RPBE//r²SCAN+rVV10 run on α-cristobalite SiO₂(101) terminated by 4.9 non-geminal single silanol groups per nm², reaction O-Ge(OEt)3* + Sb(SiMe3)3 → O-Ge(OEt)2(Sb(SiMe3)2)* + SiMe3(OEt) (ligand swap with a co-reactant; following O-H* + Ge(OEt)4 → O-Ge(OEt)3* + EtOH; the grafted Ge is bonded to one O of the surface), 1.63 nm² cell (remark: not checked against measurements) finished: activation barrier from the adsorbed state = 1.27 eV, transition state energy with respect to the isolated reactants = 2.08 eV, activation energy of the reverse reaction starting from the adsorbed products = 2.48 eV, overall energy barrier including desorption (largest rise from any state to a later one) = 2.08 eV
rev-vdW-DF2//r²SCAN+rVV10 run on clean Ge(001) 2×1, reaction H2Se(g) → SeH* + H* (dissociative adsorption) at neighbouring atoms of two dimers in one row (bare Ge and bare Ge), 2.56 nm² cell (remark: r2SCAN+rVV10 missed its lab check on barriers) finished: activation barrier from the adsorbed state = 0.10 eV, transition state energy with respect to the isolated reactants = -0.64 eV, reverse activation energy = 0.75 eV